DFT results

intermetallic CuAu5Zn6 (#71)
functional: r2SCAN
density of electronic states at εF: 0.23 per eV per atom

intermetallic Pd15PtIn4 (#123)
functional: r2SCAN
density of electronic states at εF: 0.88 per eV per atom

tantalum niobium boride Ta4NbB6 (#65)
functional: r2SCAN
density of electronic states at εF: 0.23 per eV per atom

Sn2Sb2Te5 (#164)
functional: r2SCAN+rVV10
density of electronic states at εF: 0.072 per eV per atom

intermetallic Ca2Pd (#62)
functional: r2SCAN
density of electronic states at εF: 0.47 per eV per atom

intermetallic Ba2MnPt4Ga3 (#115)
functional: r2SCAN
density of electronic states at εF: 0.44 per eV per atom

intermetallic Ba2Cu5Zn12 (#166)
functional: r2SCAN
density of electronic states at εF: 0.31 per eV per atom

intermetallic BaLa2Ni (#160)
functional: r2SCAN
density of electronic states at εF: 0.91 per eV per atom

cerium yttrium nitride Ce3Y5N8 (#166)
functional: r2SCAN
density of electronic states at εF: 0.39 per eV per atom

yttrium indium germanide Y3InGe (#42)
functional: r2SCAN
density of electronic states at εF: 0.60 per eV per atom

nickel titanium sulfide NiTi3S6 (#163)
functional: r2SCAN
density of electronic states at εF: 0.42 per eV per atom

intermetallic LaRhPdIn2 (#129)
functional: r2SCAN
density of electronic states at εF: 0.57 per eV per atom